DFT results

substitutional Si on the C site near the SiO$_{2}$/4H-SiC(11$\bar{2}$0) interface, at a depth of 6.8 Å in the 4H-SiC from interface 1, site bound to 4 Si | DFT-HSE06 (remark: one site in one model; one charge is only metastable; this method missed its lab check) | vertical level above valence band of 4H-SiC (charge +2 to +1): 0.14 eV | relaxation energy after the vertical transition (charge +2 to +1): 0.36 eV | mass-weighted displacement ΔQ between the charge states (+2/+1): 1.2 amu^½ Å